Computed values

## face-centered cubic Al(111) with one adsorbed C atom in each surface cell, surface cell area 111 Å²
DFT-r2SCAN results
mean Al-C bond length between added atoms and the substrate: 1.96 Å

## SiC-capped fcc Al(111) with a thin, melt-quenched cap, layer atom density 43 per nm², sample mean (N = 2), simulation cell area 111 Å²
DFT-r2SCAN results
remark: a learned potential made the layer
mean Al-C bond length between added atoms and the substrate: 2.04 Å
mean Al-Si bond length between added atoms and the substrate: 2.63 Å

## one carbon atom per cell adsorbed on CsCl-type OsAl(110), surface cell area 102 Å²
DFT-r2SCAN results
remark: the bare face reconstructs in this cell
mean Al-C bond length between added atoms and the substrate: 2.16 Å
mean Os-C bond length between added atoms and the substrate: 1.91 Å

## Al-terminated (100) surface of CsCl-type NiAl with one C adatom per supercell, surface cell area 131 Å²
DFT-r2SCAN results
mean Al-C bond length between added atoms and the substrate: 2.01 Å
mean Ni-C bond length between added atoms and the substrate: 2.21 Å

## Al-terminated (100) surface of CsCl-type RuAl with one C adatom per supercell, surface cell area 142 Å²
DFT-r2SCAN results
mean Al-C bond length between added atoms and the substrate: 2.05 Å
mean Ru-C bond length between added atoms and the substrate: 2.40 Å